At the AM05 level, AgAlF6InTl [F-43m] shows a highest zone-centre vibration of the computed cell of 541.8 cm⁻¹.

At the LDA level, hcp Cd [P63/mmc] shows a density of states within about 0.2 eV of the Fermi level of 0.227 states/eV per atom, a mean Fermi velocity of 14.02 10⁵ m/s, a Drude plasma energy (mean over directions) of 7.948 eV, a Drude plasma energy (in the basal plane) of 7.872 eV, a Drude plasma energy (along c) of 8.098 eV and a resistivity times mean free path, ρλ (mean over directions) of 11.91 10⁻¹⁶ Ω m².

At the HSE06 level, Cu2Mg2P4Sr3 [P-3m1] shows a lowest optical phonon at the zone centre (negative if imaginary) of 64.30 cm⁻¹.

At the r²SCAN level, Cd2MgSTe2 [Cm] shows an electron effective mass of 0.15 m_e.

At the WC level, Fe2Na2OS2 [I4/mmm] shows a density of states within about 0.2 eV of the Fermi level of 0.550 states/eV per atom, a spin polarisation near the Fermi level of -55.70 % and a largest spin moment on one atom of 3.433 μB.

According to MACE-MPA-0+D3(BJ) (machine-learned potential), Al2GaN4Y [Pmm2] (+2.4% [010] uniaxial strain) has a lowest optical phonon at the zone centre (negative if imaginary) of 108.5 cm⁻¹.

At the LDA level, In2SeSn [I-42d] shows a formation energy of -0.18 eV/atom.

According to PET-OMat-S (machine-learned potential), PRuY [P-62m] (remark: without LO-TO splitting) has a highest zone-center phonon of 314 cm-1.

According to PET-OMAD-S (machine-learned potential), BeCd3Te4 [I-42m] has a formation energy of -0.36 eV/atom.

According to BLYP, CN2Ni [Cmcm] (remark: doubtful: it includes the strain energy of another functional's geometry) has a formation energy of 0.17 eV/atom.

According to r2SCAN+D3(BJ), SnTeS4 [P2/m] has a lowest optical phonon at the zone centre (negative if imaginary) of 58.72 cm⁻¹.

According to PET-OMat-S (machine-learned potential), As4CdGe2Mg [I-4] has a shear modulus (Hill average) of 25.90 GPa, a Young's modulus (Hill average) of 66.27 GPa, an elastic constant C11 of 76.28 GPa, an elastic constant C12 of 38.61 GPa, an elastic constant C13 of 38.40 GPa and an elastic constant C33 of 68.09 GPa.